Computed values

HSE06 predicts that an N vacancy near the interface of SiO2 on Si3N4 (model 2) (2.2 Å deep in the a-Si₃N₄ layer measured from interface 2, bonded to 3 Si) (remark: one site in one model; shallow levels aren't counted; the defect moves or rebonds away from this site) has a stable charge with the Fermi level at the VBM of amorphous Si3N4 of 3 e and a stable charge with the Fermi level at the CBM of amorphous Si3N4 of -3 e.